r2SCAN ΔSCF on r2SCAN+rVV10 geometries run on hydroxylated hexagonal La2O3(0001), with 10.0 OH per nm², surface O atom (bonded to H and 2 La; accepting an H bond from O; level with the adsorbate-free surface's top heavy atom) beside the adsorbed product of the step O-H* + O-AlEt2* → (O)2AlEt* + C2H6 (earlier: AlEt3 monomer binds at O-H and loses Et as C2H6), coverage 0.83 per nm² (remark: its lab check passed, but had no case like this; one of several forms of this termination; the surface is metastable, as it has a lower form; the substrate's O line converged slowly; the product may have lower forms) finished: ΔBE_initial(O 1s) vs. substrate peak = 0.70 eV